{"formula": "R-3m Y2C (10-14) on top of P63/m Si3N4 (10-10)", "xc": "r²SCAN+rVV10 with HSE06 band edges", "remark": "this method failed a lab check: a barrier's change between two metals on one substrate", "electron barrier [eV]": 3.28, "hole barrier [eV]": 2.51}
{"formula": "film of Fdd2 Ag2O3 (010) on R-3c LaAlO3 (01-12)", "xc": "r²SCAN+rVV10", "shortest distance across [Å]": 2.03}
{"formula": "GeH/PbBi2Te4 heterobilayer", "xc": "r²SCAN+rVV10 with HSE06 band edges", "electron barrier from the lower sheet into the upper [eV]": 1.80}
{"formula": "InAs1−xPx (x = 0.75)/InxAl1−xAs (x = 0.875) grown on InP(001)", "xc": "HSE06+SOC", "electron barrier from the first layer into the second [eV]": -0.178, "hole barrier from the first layer into the second [eV]": -0.316, "calculated first layer's gap [eV]": 1.09, "calculated second layer's gap [eV]": 0.600}